Computed values

r2SCAN+D3(BJ) predicts that a sheet of V2O5 in C2/m (2 layers) has a cleaving energy of 0.49 J/m^2. AM05 predicts that the (110) face of Heusler Ni2MnIn (6.3 Å slab) has a vacuum work function of 4.32 eV. GGA-PBEsol predicts that Hg5Se3Te2 in Cm has a computed energy of the lowest unoccupied state relative to the highest occupied state of 0.000 eV. LDA predicts that RuBiO4 in Cmcm has a magnetic moment of 0.02 Bohr magnetons per atom. HSE06 gives the (110) surface of PuIn in P4/mmm (8.8 Å film) a vacuum work function of 3.63 eV. r2SCAN+rVV10 gives the (100) face of Na2PtS2 in #36 (3.6 Å slab) a computed smallest valence-to-conduction band gap at the same k-point of 1.441 eV. HISS gives the (110) face of NbPdSi in #62 (8.1 Å slab) a computed band gap of 0.00 eV. r²SCAN gives the (0001) face of YPt2Pd3 in #166 (21.1 Å slab) an average nearest-neighbor distance ⟨dNN⟩ of 2.797 Å, a z_max − z_min of the slab's atomic positions of 19.20 Å and a shortest interatomic distance d_min of 2.768 Å. HSEsol predicts that the (100) face of ScHfTaO6 in #102 (7.2 Å slab) has an ionisation energy of 8.77 eV. MS0 gives the (110) surface of Ca2Au3Al4Si2 in Cmmm (4.1 Å film) (remark: doubtful) a vacuum work function of 3.97 eV. SG4 gives Ag substituting for Hg in HgZn3S4 in P-43m (1 in 4) a substitutional energy of 0.93 eV. SevenNet-0 (machine-learned potential) gives La4CoBiSb in #38 an isotropic shear modulus μ (Hill approximation) of 10.28 GPa, a VRH Young's modulus of 28.89 GPa, a highest phonon frequency at q = 0 for the cell used in the calculation of 151.4 cm⁻¹, a La4CoBi2–La4CoSb2 mixing energy (Cmmm endmembers as reference) of 1.099 meV per atom, an isotropic Poisson ratio (VRH) of 0.405 and a polycrystalline longitudinal elastic wave velocity vl of 2.956 km/s. GGA-PBEsol predicts that the (100) face of BaGa3Al in #107 (9.1 Å slab) has a surface energy γ of 0.83 J/m^2. LDA gives Pt-site Mo in PtN2 in #205 (1 out of 16) (remark: doubtful: the moment doesn't fit the electron count, so bands are partly filled on this k-mesh) a total magnetization of the cell of 2.264 μ_B and a largest local magnetic moment (spin contribution) of 1.816 μ_B. PBEsol+DMFT predicts that a neutral vacant Ni site (site 2 of 5) in Ni14GaAl in #123 (supercell size: 32 atoms) has a largest local d moment surviving at long times in the paramagnet of 0.283 μ_B and a maximum instantaneous local moment of a d shell of 1.040 μ_B. HSE06 predicts that the (110) surface of HgZnSSe in P2221 (4.1 Å film) has a surface energy γ of 0.17 J/m^2. r²SCAN gives a neutral vacant La site in LaMnRuP2 in #119 (supercell size: 25 atoms) a N(E) within ~0.4 eV of EF of 0.715 states/eV per atom. HSE06 predicts that a neutral B interstitial defect in Hf3GaN2 in #194 (supercell size: 48 atoms) has a N(E) within ~0.4 eV of EF of 0.222 states/eV per atom. GGA-PBEsol predicts that the (100) face of In3Al2N2P3 in #44 (5.6 Å slab) has a computed band gap of 0.44 eV. PET-OMat-S (machine-learned potential) predicts that Bi-site Sn in Ba2In2Bi2P in #12 (1 out of 8) has a substitutional energy of 0.13 eV. rMS-RPBEl gives a neutral Au-on-Zn antisite in Mg2Sc2Au2AgZn in #115 (32-atom supercell, elemental reference states) (remark: doubtful: it includes the strain energy of another functional's geometry) a defect formation energy of -0.92 eV. GGA-PBEsol gives a two-dimensional crystal of Ta2Mo3S10 (remark: doubtful: it relaxed to a cell whose proportions differ from the given one's by over 8%) a vacuum work function of 5.88 eV. HSE06 predicts that the (100) face of K2NaScF6 in #87 (11.9 Å slab) has a computed band gap of 6.84 eV. r²SCAN gives a neutral N-on-Zn antisite in V2ZnN in #194 (32-atom supercell, elemental reference states) a defect formation energy of 1.35 eV. LDA gives L10 AuCu a N(E) within ~0.4 eV of EF of 0.302 states/eV per atom. r²SCAN gives a (101) film of Nb8Ru (about 9 Å thick ({310} on the underlying cubic axes)) a computed band gap of 0.00 eV. GGA-PBEsol gives LiPrO2 in P21/c a largest local magnetic moment (spin contribution) of 1.848 μ_B. AM05 predicts that the (100) face of Co2Zn2Ga in #127 (8.8 Å slab) has a magnetic moment of 0.19 Bohr magnetons per atom. HSE06 gives a (110)-oriented film of Sc2PtPd (thickness of about 9 Å, with substitution of the outermost Pd by Ru) (remark: doubtful) a N(E) within ~0.2 eV of EF of 0.433 states/eV per atom. GGA-PBEsol predicts that CuHg2InS4 in Pmn21 has a computed energy of the lowest unoccupied state relative to the highest occupied state of 0.000 eV. r²SCAN gives Sr2Pd4Sn3As in #115 a N(E) within ~0.4 eV of EF of 0.480 states/eV per atom. GGA-PBEsol predicts that S-site P (next to 1 Mn and 2 Ni) in a sheet of MnNiS4 (1 out of 24) (remark: doubtful) has a vacuum work function of 5.59 eV.